DFT results

At the HSE06 level, the (Be_C + V_C) complex in diamond (C) (charge -1, spin 1/2, about Cs symmetry, nucleus: C with 4 C at 1.54 to 1.55 Å, 2.45 Å from the atom with the most spin) shows a ¹³C isotropic hyperfine parameter a_iso of 26.6 MHz, a b(¹³C) (where A∥ = a + 2b) of 3.95 MHz, a spin-up minus spin-down electron count in the atom's Voronoi cell of 0.030 electrons, an atomic s spin population ρ_s (PAW sphere) of 0.004 electrons and a p-orbital spin population in the atom's PAW sphere of 0.019 electrons.
According to DD-PBE0 on HSE06 geometries, the (Al_Si + B_Si) complex in 3C-SiC (F4̄3m) (3C polytype, charge -1, spin 1/2, about Cs symmetry, nucleus: C with 3 Si at 1.85 to 1.87 Å and 1 Al at 1.98 Å, 3.39 Å from the atom with the most spin) has a ¹³C isotropic hyperfine parameter a_iso of 3.80 MHz, a b(¹³C) (where A∥ = a + 2b) of 3.48 MHz and a spin-up minus spin-down electron count in the atom's Voronoi cell of 0.030 electrons.